First-principles data

Compound & System & Method & Remark & Result \\
\hline
amorphous InGaZnO4 (cooled at 3 K/ps) & O atom (neighbours Ga at 1.83 Å (which has 3 O), Zn at 1.92 Å (4 O), In at 2.08 Å (5 O); 2.78 Å from the defect) at an O vacancy (charge +1; the missing O was bonded to 2 Ga and 1 Zn; nearest metals Ga at 1.6 Å, Zn at 1.7 Å, Ga at 2.1 Å, Zn at 3.6 Å and Zn at 3.6 Å) & HSE06 on r2SCAN geometries & a learned potential made the glass; this form is never the stable one in HSE06 & s-orbital spin population in the atom's PAW sphere 0.004 electrons; np↑ − np↓ within the atomic PAW sphere 0.043 electrons \\
amorphous Ga-Zn-O with Ga:Zn = 1:5 & O atom (neighbours Ga at 1.82 Å (which has 3 O), Zn at 1.91 Å (4 O), Zn at 1.92 Å (4 O); 2.76 Å from the defect) at an O vacancy (charge +1; the missing O was bonded to 2 Ga and 1 Zn; nearest metals Ga at 1.8 Å, Ga at 2.0 Å, Zn at 2.6 Å, Zn at 3.0 Å and Zn at 3.4 Å) & r²SCAN & a learned potential made the glass; this form is never the stable one in HSE06 & s-orbital spin population in the atom's PAW sphere 0.007 electrons; np↑ − np↓ within the atomic PAW sphere 0.071 electrons \\
amorphous In-Ga-Zn-O (In:Ga:Zn = 1:2:1) & O atom (neighbours Ga at 2.02 Å (which has 5 O), Zn at 2.05 Å (4 O), In at 2.14 Å (6 O), Zn at 2.15 Å (5 O); 2.64 Å from the defect) at interstitial H (charge 0; as H on metal; nearest metals Zn at 1.8 Å, Ga at 2.2 Å, In at 3.2 Å, In at 3.3 Å and Ga at 3.3 Å) & HSE06 on r2SCAN geometries & a learned potential made the glass; the structure isn't a minimum in HSE06; this form is never the stable one in HSE06 & s-orbital spin population in the atom's PAW sphere 0.002 electrons; np↑ − np↓ within the atomic PAW sphere 0.057 electrons \\
amorphous In-Ga-Zn-O (In:Ga:Zn = 1:1:2) & In atom (neighbours O at 2.08, 2.11 and 2.15 Å; nearest metal Zn at 2.70 Å; 2.45 Å from the defect) with the most spin in its sphere at an O vacancy holding one H (charge 0; as H on metal; the missing O was bonded to 1 In, 1 Ga and 2 Zn; nearest metals Ga at 1.8 Å, Zn at 2.3 Å, In at 2.5 Å, Zn at 2.5 Å and Ga at 3.4 Å) & HSE06 on r2SCAN geometries & a learned potential made the glass; this form is never the stable one in HSE06 & s-orbital spin population in the atom's PAW sphere 0.197 electrons; np↑ − np↓ within the atomic PAW sphere 0.093 electrons; d-projected spin population within the atomic PAW sphere 0.002 electrons \\
amorphous In-Zn-O with In:Zn = 1:5 & O atom (neighbours In at 2.12 Å (which has 4 O), In at 2.13 Å (6 O), In at 2.15 Å (5 O); 2.91 Å from the defect) at an O vacancy (charge +1; the missing O was bonded to 1 In and 3 Zn; nearest metals Zn at 2.0 Å, In at 2.0 Å, Zn at 2.3 Å, Zn at 2.4 Å and Zn at 3.6 Å) & r²SCAN & a learned potential made the glass; this form is never the stable one in HSE06 & s-orbital spin population in the atom's PAW sphere 0.005 electrons; np↑ − np↓ within the atomic PAW sphere 0.069 electrons \\
amorphous In-Ga-Zn-O (In:Ga:Zn = 2:3:1) & In atom (neighbours O at 2.04, 2.06, 2.06, 2.13 and 2.64 Å; nearest metal Zn at 2.81 Å; 4.97 Å from the defect) at an O vacancy (charge +1; the missing O was bonded to 2 In and 1 Ga; nearest metals Ga at 1.8 Å, In at 2.5 Å, In at 2.5 Å, Zn at 2.9 Å and Ga at 3.0 Å) & HSE06 on r2SCAN geometries & a learned potential made the glass; it may ionize in a larger cell; this form is never the stable one in HSE06 & s-orbital spin population in the atom's PAW sphere 0.011 electrons; np↑ − np↓ within the atomic PAW sphere 0.005 electrons; d-projected spin population within the atomic PAW sphere 0.000 electrons \\
amorphous In-Zn-O with In:Zn = 1:2 & Zn atom (neighbours O at 1.91, 1.97 and 2.00 Å; H at 1.64 Å; nearest metal Zn at 2.72 Å; 1.64 Å from the defect) at an O vacancy holding one H (charge 0; as H on metal; the missing O was bonded to 1 In and 3 Zn; nearest metals Zn at 2.0 Å, Zn at 2.2 Å, Zn at 2.3 Å, In at 2.4 Å and Zn at 2.7 Å) & r²SCAN & a learned potential made the glass; it may ionize in a larger cell; this form is never the stable one in HSE06 & s-orbital spin population in the atom's PAW sphere 0.003 electrons; np↑ − np↓ within the atomic PAW sphere 0.005 electrons; d-projected spin population within the atomic PAW sphere 0.002 electrons \\
amorphous Ga2O3 & Ga atom (neighbours O at 1.89 and 1.92 Å; H at 1.58 Å; nearest metal Ga at 3.03 Å; 1.2 Å from the defect) with the most spin in its sphere at an O vacancy holding one H (charge 0; as H on metal; the missing O was bonded to 2 Ga; nearest metals Ga at 1.2 Å, Ga at 2.2 Å, Ga at 3.2 Å, Ga at 3.5 Å and Ga at 3.5 Å) & HSE06 on r2SCAN geometries & a learned potential made the glass; this form is never the stable one in HSE06 & s-orbital spin population in the atom's PAW sphere 0.080 electrons; np↑ − np↓ within the atomic PAW sphere 0.157 electrons; d-projected spin population within the atomic PAW sphere 0.007 electrons \\
amorphous In-Ga-O with In:Ga = 2:1 & O atom (neighbours In at 2.17 Å (which has 5 O), In at 2.18 Å (6 O), In at 2.22 Å (5 O), In at 2.29 Å (6 O); 3.82 Å from the defect) at an O vacancy holding one H (charge 0; as H on metal; the missing O was bonded to 2 In and 1 Ga; nearest metals In at 1.9 Å, In at 2.0 Å, Ga at 2.7 Å, In at 3.4 Å and In at 3.6 Å) & HSE06 on r2SCAN geometries & a learned potential made the glass; it may ionize in a larger cell; this form is never the stable one in HSE06 & s-orbital spin population in the atom's PAW sphere 0.007 electrons; np↑ − np↓ within the atomic PAW sphere 0.060 electrons \\
amorphous In-Ga-Zn-O (In:Ga:Zn = 1:4:1) & O atom (neighbours Ga at 1.87 Å (which has 4 O), Zn at 2.01 Å (4 O), Ga at 2.26 Å (5 O), In at 2.36 Å (5 O); H at 2.28 Å; 2.28 Å from the defect) at interstitial H (charge 0; as H on metal; nearest metals Zn at 1.7 Å, Zn at 1.8 Å, Ga at 2.9 Å, Ga at 3.0 Å and In at 3.1 Å) & r²SCAN & a learned potential made the glass; the structure isn't a minimum in HSE06; this form is never the stable one in HSE06 & s-orbital spin population in the atom's PAW sphere 0.006 electrons; np↑ − np↓ within the atomic PAW sphere 0.134 electrons \\
amorphous Ga-Zn-O with Ga:Zn = 1:1 & Ga atom (neighbours O at 1.83, 1.84, 1.87 and 1.93 Å; nearest metal Zn at 3.07 Å; 4.59 Å from the defect) at an O vacancy (charge +1; the missing O was bonded to 2 Ga and 1 Zn; nearest metals Ga at 1.7 Å, Ga at 2.9 Å, Zn at 3.0 Å, Ga at 3.0 Å and Ga at 3.7 Å) & HSE06 on r2SCAN geometries & a learned potential made the glass; this form is never the stable one in HSE06 & s-orbital spin population in the atom's PAW sphere 0.004 electrons; np↑ − np↓ within the atomic PAW sphere 0.003 electrons; d-projected spin population within the atomic PAW sphere 0.001 electrons \\
amorphous In-Ga-Zn oxide (In:Ga:Zn = 5:1:6) & Zn atom (neighbours O at 1.90, 1.97, 2.00 and 2.17 Å; nearest metal Zn at 2.95 Å; 4.84 Å from the defect) at an O vacancy (charge +1; the missing O was bonded to 1 In, 1 Ga and 1 Zn; nearest metals Ga at 1.8 Å, Zn at 2.1 Å, In at 2.4 Å, Zn at 3.3 Å and Zn at 3.8 Å) & LAK on r2SCAN geometries & a learned potential made the glass; it may ionize in a larger cell; this form is never the stable one in HSE06 & s-orbital spin population in the atom's PAW sphere 0.004 electrons; np↑ − np↓ within the atomic PAW sphere 0.004 electrons; d-projected spin population within the atomic PAW sphere 0.002 electrons \\